First-principles data

Crystal	System	Theory	Remark	Result
pristine Rh(111) slab	band of the antisymmetric C-H stretch of CH3 bonded to O (2 modes per cell) at the reacting site before the step OMe* → O* + CH3* (earlier: OMe is adsorbed alone), slab model with a cell area of 1.0 nm²	rev-vdW-DF2	not checked against measurements	infrared intensity per cell for polarization perpendicular to the surface 0.0 km/mol
α-cristobalite SiO2(101) with a single-silanol density of 4.9 nm⁻²	band of the O-H stretch of weakly hydrogen-bonded OH bonded to Si (the higher in wavenumber of 2 such; 2 modes per cell) at the reacting site before the step Ge-O-H* + HfCl4 → Ge-O-HfCl3* + HCl (earlier: GeCl4 binds at O-H and loses Cl as HCl, then H2O replaces the grafted group's Cl with OH, releasing HCl (three times)), slab model with a cell area of 1.6 nm²	r2SCAN+rVV10	not checked against measurements	infrared intensity per cell for polarization perpendicular to the surface 6.2 km/mol
(0001) surface of β-Si3N4 bearing 6.0 NH2 and 6.0 NH per square nanometer	band of the scissor of CH2 bonded to C and N (mixed with the antisymmetric deformation of CH3 bonded to N; 2 modes per cell) at the reacting site after the step N-H* + Hf(NEtMe)4 → N-Hf(NEtMe)3* + HNEtMe, slab model with a cell area of 1.5 nm²	r2SCAN+rVV10	not checked against measurements; the product may have lower forms	infrared intensity per cell for polarization perpendicular to the surface 0.8 km/mol
bare Mo(110)	band of the bend of CH bonded to two C and two Mo (mixed with the skeletal bend at CH bonded to two C and two Mo; the 7th highest in wavenumber of 7 such; 3 modes per cell) at the reacting site after the step RuCp2 → Ru(C5H5)* + C5H5*, 1.1 nm² cell	r2SCAN+rVV10	not checked against measurements; the product may have lower forms	infrared intensity per cell for polarization perpendicular to the surface 1.1 km/mol
hydroxylated α-Al2O3(0001), with 15.3 bridging OH per nm²	band of the bend of OH bonded to two Al and Ti (mixed with the bend of OH bonded to two Al; the highest in wavenumber of 4 such; one mode per cell) at the reacting site after the step O-SiMe3* + TiCl4 → O-TiCl3* + SiMe3Cl (earlier: SiMe3(NMe2) binds at O-H and loses NMe2 as HNMe2), 1.4 nm² cell	r2SCAN+rVV10	not checked against measurements; the product may have lower forms	infrared intensity per cell for polarization perpendicular to the surface 4.1 km/mol
HfO2(-111) (monoclinic, hydroxylated, terminal OH 2.3/nm², bridging OH 2.3/nm²)	band of the skeletal bend at Mo bonded to three Cl and three O (mixed with the skeletal bend at Hf bonded to Cl and six O; one mode per cell) at the reacting site after the step O-H* + MoOCl4 → O-MoOCl3* + HCl, slab model with a cell area of 1.3 nm²	DFT (PBEsol)	not checked against measurements; other bonds also changed, which the equation doesn't show; the product may have lower forms; rough, from few k-points	IR band intensity per simulation cell (sum over both field directions parallel to the surface) 10 km/mol
amorphous InGaZnO4 with 6.9 OH/nm²	band of the bend of OH bonded to Ga and In (mixed with the bend of OH bonded to two Zn; the 3rd highest in wavenumber of 3 such; one mode per cell) at the reacting site before the step O-H* + O-AlMe2* → (O)2AlMe* + CH4 (earlier: AlMe3 monomer binds at O-H and loses Me as CH4), slab model with a cell area of 1.2 nm²	DFT (PBEsol)	not checked against measurements; one small patch, and a learned potential made the glass; rough, from few k-points	IR band intensity per simulation cell (sum over both field directions parallel to the surface) 75 km/mol
otherwise H-covered Si(001)-2×1	band of the twist of BH2 bonded to two Si (one mode per cell) at the reacting site after the step BH3(g) → BH2* + H* (at neighbouring atoms of two dimers in one row (bare Si and bare Si)), 2.4 nm² cell	rev-vdW-DF2	not checked against measurements; the product may have lower forms	infrared intensity per cell for polarization perpendicular to the surface 0.0 km/mol
H-terminated Si0.5Ge0.5(100)-(2×1) (one H per dimer atom)	band of the antisymmetric C-H stretch of CH3 bonded to N (the higher in wavenumber of 2 such; 3 modes per cell) at the reacting site after the step Si-H* + Hf(NMe2)4 → Si-Hf(NMe2)3* + HNMe2, slab model with a cell area of 1.2 nm²	DFT (PBEsol)	not checked against measurements; one random arrangement of the alloy; the product may have lower forms	infrared intensity per cell for polarization perpendicular to the surface 2.8 km/mol
bare Ir(111)	band of the antisymmetric deformation of CH3 bonded to N (the higher in wavenumber of 2 such; 2 modes per cell) at the reacting site before the step SiMe3* → SiMe2* + Me* (earlier: SiMe3(NMe2) dissociates at its bond to NMe2), 1.0 nm² cell	DFT (PBEsol)	not checked against measurements	infrared intensity per cell for polarization perpendicular to the surface 1.2 km/mol
Ru(0001) with 0.25 ML of O in hcp hollows, (2×2)	band of the skeletal bend at CH bonded to two C and Ru (mixed with the antisymmetric Ru-C stretch of CH bonded to two C and Ru; 4 modes per cell) at the reacting site after the step RuCp2 → Ru(C5H5)* + C5H5*, slab model with a cell area of 1.0 nm²	r2SCAN+rVV10	not checked against measurements; the product may have lower forms	infrared intensity per cell for polarization perpendicular to the surface 0.2 km/mol